First-principles data

According to DFT (r2SCAN), orthorhombic Ga3Ni7Li2 (space group Fmmm, #69) has a G of 65 GPa and an elastic modulus (E) of 170 GPa.